Calculated properties

[r²SCAN] AgSbSiO₅ (Pnna): elastic stiffness constant C11 = 190 GPa, elastic stiffness constant C12 = 56.1 GPa, elastic stiffness constant C13 = 46.9 GPa, elastic stiffness constant C22 = 218 GPa, elastic stiffness constant C23 = 45.3 GPa, elastic stiffness constant C33 = 178 GPa
[r²SCAN] Sr2Zn2AsP2 (C2/m): elastic stiffness constant C11 = 116 GPa, elastic stiffness constant C12 = 27.1 GPa, elastic stiffness constant C13 = 30.6 GPa, elastic stiffness constant C22 = 123 GPa, elastic stiffness constant C23 = 36.6 GPa, elastic stiffness constant C33 = 107 GPa
[r²SCAN] Ca₂Ir₄ZnGe₃ (P4̄m2): elastic stiffness constant C11 = 211 GPa, elastic stiffness constant C12 = 97.6 GPa, elastic stiffness constant C13 = 126 GPa, elastic stiffness constant C33 = 210 GPa, elastic stiffness constant C44 = 42.5 GPa, elastic stiffness constant C66 = 61.6 GPa
[r²SCAN] Pt₃Te₂ (C2/c): elastic stiffness constant C46 = -11.6 GPa
[r2SCAN+rVV10] C16H10ClN3O2Zn (P21/m): elastic stiffness constant C44 = 4.2 GPa, elastic stiffness constant C55 = 15.0 GPa, elastic stiffness constant C66 = 11.4 GPa, elastic stiffness constant C15 = -14.4 GPa, elastic stiffness constant C25 = -3.7 GPa, elastic stiffness constant C35 = -0.8 GPa
[r²SCAN] MgGa₁₂Al₆ (R3̄): elastic stiffness constant C11 = 81.4 GPa, elastic stiffness constant C12 = 57.8 GPa, elastic stiffness constant C13 = 58.3 GPa, elastic stiffness constant C33 = 83.1 GPa, elastic stiffness constant C44 = 7.7 GPa, elastic stiffness constant C14 = 0.7 GPa
[r²SCAN] AgZn₁₄Al (Amm2): elastic stiffness constant C44 = 69.1 GPa, elastic stiffness constant C55 = 32.7 GPa, elastic stiffness constant C66 = 34.4 GPa
[r²SCAN] AgCO2 (P21/c): elastic stiffness constant C46 = -1.1 GPa
[r²SCAN] Pd₅TlP (P4/mmm): elastic stiffness constant C11 = 222 GPa, elastic stiffness constant C12 = 166 GPa, elastic stiffness constant C13 = 109 GPa, elastic stiffness constant C33 = 237 GPa, elastic stiffness constant C44 = 47.3 GPa, elastic stiffness constant C66 = 99.0 GPa
[r²SCAN] Mn₂Ni₉Ga (P4/mmm): elastic stiffness constant C11 = 266 GPa, elastic stiffness constant C12 = 151 GPa, elastic stiffness constant C13 = 158 GPa, elastic stiffness constant C33 = 261 GPa, elastic stiffness constant C44 = 139 GPa, elastic stiffness constant C66 = 138 GPa
[r2SCAN+rVV10] C11H12ClN3O (P-1): elastic stiffness constant C24 = 3.9 GPa, elastic stiffness constant C25 = -2.7 GPa, elastic stiffness constant C26 = 2.8 GPa, elastic stiffness constant C34 = 2.3 GPa, elastic stiffness constant C35 = -9.5 GPa, elastic stiffness constant C36 = -0.6 GPa
[r²SCAN] Li₂In₂GeS₆ (Cc): elastic stiffness constant C44 = 16.6 GPa, elastic stiffness constant C55 = 20.2 GPa, elastic stiffness constant C66 = 19.2 GPa, elastic stiffness constant C15 = -4.9 GPa, elastic stiffness constant C25 = -1.4 GPa, elastic stiffness constant C35 = -3.6 GPa
[r²SCAN] Ta₅W₆Mo (Immm): elastic stiffness constant C44 = 82.1 GPa, elastic stiffness constant C55 = 111 GPa, elastic stiffness constant C66 = 80.1 GPa
[r²SCAN] Ni7Pt2Cu (P-1): elastic stiffness constant C45 = 22.4 GPa, elastic stiffness constant C46 = 17.2 GPa, elastic stiffness constant C56 = 7.0 GPa
[r²SCAN] Ti6InSb (Amm2): elastic stiffness constant C11 = 216 GPa, elastic stiffness constant C12 = 77.5 GPa, elastic stiffness constant C13 = 60.1 GPa, elastic stiffness constant C22 = 173 GPa, elastic stiffness constant C23 = 82.2 GPa, elastic stiffness constant C33 = 195 GPa
[r²SCAN] Mg₃Al₂N₄ (C2/c): elastic stiffness constant C44 = 127 GPa, elastic stiffness constant C55 = 121 GPa, elastic stiffness constant C66 = 137 GPa, elastic stiffness constant C15 = 10.9 GPa, elastic stiffness constant C25 = -35.1 GPa, elastic stiffness constant C35 = 6.9 GPa
[r2SCAN+U] Ba₂W₃O₁₀ (C2/m): elastic stiffness constant C11 = 256 GPa, elastic stiffness constant C12 = 108 GPa, elastic stiffness constant C13 = 60.9 GPa, elastic stiffness constant C22 = 180 GPa, elastic stiffness constant C23 = 91.4 GPa, elastic stiffness constant C33 = 178 GPa
[r2SCAN+U] TlCo₃O₆ (C2/m): elastic stiffness constant C46 = 10.8 GPa
[r²SCAN] TiPd₂In₂ (Pmmn): elastic stiffness constant C11 = 179 GPa, elastic stiffness constant C12 = 71.4 GPa, elastic stiffness constant C13 = 94.6 GPa, elastic stiffness constant C22 = 183 GPa, elastic stiffness constant C23 = 93.2 GPa, elastic stiffness constant C33 = 175 GPa
[r2SCAN+rVV10] NiGeSe3 (C2/m): elastic stiffness constant C46 = 3.6 GPa
[r²SCAN] CeV₂Al₂₀ (Fd3̄m): elastic stiffness constant C11 = 187 GPa, elastic stiffness constant C12 = 59.5 GPa, elastic stiffness constant C44 = 79.1 GPa
[r²SCAN] Sc₂CrSi₂ (C2/m): elastic stiffness constant C46 = -1.8 GPa
[r2SCAN+rVV10] Na₂SO₄·8H₂O (P1̄): elastic stiffness constant C11 = 48.1 GPa, elastic stiffness constant C12 = 23.6 GPa, elastic stiffness constant C13 = 21.1 GPa, elastic stiffness constant C22 = 49.8 GPa, elastic stiffness constant C23 = 22.7 GPa, elastic stiffness constant C33 = 47.5 GPa
[r²SCAN] Pd₂Sn₃ (P6₃/mmc): elastic stiffness constant C11 = 137 GPa, elastic stiffness constant C12 = 89.7 GPa, elastic stiffness constant C13 = 68.4 GPa, elastic stiffness constant C33 = 170 GPa, elastic stiffness constant C44 = 39.0 GPa